Simulation summary

compound  symmetry  functional  remark  result
FeTiMo15S31  P1, no. 1  r2SCAN  the magnetic order is undecided  maximum atomic magnetic moment μ_max 3.19 Bohr magnetons; Js 0.04 T; abs(P(EF)) 0.00 %; energy of the lowest non-ferromagnetic order relative to the ferromagnetic state 0.0 meV per magnetic atom
(110) SrTa2Se4 surface  Pbcm, no. 57  r2SCAN+rVV10  -  E_vac − EF 4.03 eV
CaNi5Pt42  P-6m2, no. 187  r2SCAN  -  mean atomic volume 15.1 Å^3/atom
(101) LiGdGeSiN4 surface  I-4, no. 82  r2SCAN  may be polar  specific surface energy 1.80 J m⁻²
(100) Rb32ThTi7O32 surface  P1, no. 1  r2SCAN  -  specific surface energy 0.42 J m⁻²
(210) Mg8MoSn7Sb16 surface  P-4, no. 81  r2SCAN+rVV10  -  specific surface energy 0.63 J m⁻²
Ca3Mg3TlIn2Si3SbAs2  P31m, no. 157  HSE06  -  calculated minimum vertical gap between the valence and conduction bands 0.64 eV
BaLa7Zr6N14  R-3, no. 148  r2SCAN  -  formation energy per atom -1.60 eV/atom
Rb6SbTe5O11F7  P-1, no. 2  r2SCAN+rVV10  -  EST(h⁺) 1.36 eV; depth of the hole polaron level 2.85 eV
Te16SeO47  C2, no. 5  r2SCANh  -  calculated E_gap with SO coupling 0.77 eV; ρ 6.37 g/cm^3; energy relative to the most stable decomposition products 86 meV atom⁻¹
NbAu3  I4/mmm, no. 139  r2SCAN  -  calculated electronic band gap 0.00 eV
Al7As3P2S3  Pmc21  r2SCAN+rVV10  -  shear modulus of elasticity 33 GPa; elastic modulus (E) 85 GPa